{"compound": "cubic Ba₄Al₆O₁₃", "space_group": "#217", "system": "temperature: 1000, phases: crystal", "method": "r2SCAN", "DFT-MD volume of the crystalline solid at 1000 K [Å³ per atom]": 17.89}